DFT results

Fe2Pt3Ni3 (space group P4mm) (-2% uniaxial strain along [001]) was studied in DFT (PBEsol) (remark: doubtful), where its σ (uniaxial, tension positive) equals -3.391 GPa.
Within DFT (r2SCAN), WO3 (space group Cmcm) (+3.6% uniaxial strain along [001]) is found to have a σ (uniaxial, tension positive) of 14.10 GPa.
Within DFT (r2SCAN), alpha-CsSnI₃ (-2% uniaxial deformation along [001]) is found to have a σ (uniaxial, tension positive) of -0.911 GPa.
KAuO₂ (space group Cmcm, #63) (-2% uniaxial deformation along [001]) was studied in DFT (PBE), where its σ (uniaxial, tension positive) equals -3.103 GPa.
Co₂Cu₂Al (space group Imm2, #44) (-0.5% uniaxial deformation along [100]) was studied in DFT (PBEsol) (remark: doubtful), where its σ (uniaxial, tension positive) equals -0.593 GPa.
LiNbO3-type MgSiO₃ (-2.4% [1-100] uniaxial strain, lateral dimensions fixed) was studied in DFT (PBEsol), where its σ (uniaxial, tension positive) equals -12.13 GPa.
SbSI (space group P2₁/m, #11) (-1% uniaxial deformation along [100]) was studied in rev-vdW-DF2, where its σ (uniaxial, tension positive) equals -0.281 GPa.
Within DFT (PBE), HfTiO₄ (space group Pc, #7) (+3.6% uniaxial deformation along [010]) (remark: doubtful) is found to have a σ (uniaxial, tension positive) of 4.754 GPa.
PdAuSn₄Sb₄ (space group C222, #21) (+2.4% uniaxial deformation along [010]) was studied in DFT (PBEsol), where its σ (uniaxial, tension positive) equals 1.624 GPa.
Cd₅ZnSSe₅ (space group Pm, #6) (+3.6% [010] uniaxial strain, lateral dimensions fixed) was studied in DFT (PBE), where its σ (uniaxial, tension positive) equals 2.397 GPa.
Within DFT (PBEsol), LuF₃ (space group P-3c1, #165) (+3.6% [0001] uniaxial strain, lateral dimensions fixed) is found to have a σ (uniaxial, tension positive) of 8.298 GPa.
Within DFT (PBE), Al6SiGe (space group P-6m2) (+3% uniaxial strain along [1-100]) is found to have a σ (uniaxial, tension positive) of 1.054 GPa.
Within DFT (PBE), Li₂PbSn (space group P4/mmm, #123) (+3% [110] uniaxial strain, lateral dimensions fixed) is found to have a σ (uniaxial, tension positive) of 1.744 GPa.
Within DFT (PBEsol), LaCu₂Si₂ (space group I4/mmm, #139) (+4.5% uniaxial deformation along [110]) (remark: doubtful) is found to have a σ (uniaxial, tension positive) of 5.805 GPa.
Within DFT (PBEsol), Cs₃CuO (space group P6₃/mmc, #194) (+1% uniaxial deformation along [1-100]) (remark: doubtful) is found to have a σ (uniaxial, tension positive) of 0.188 GPa.
Within DFT (PBEsol), InCuO (space group P2/c, #13) (+3% uniaxial deformation along [100]) (remark: doubtful) is found to have a σ (uniaxial, tension positive) of 0.826 GPa.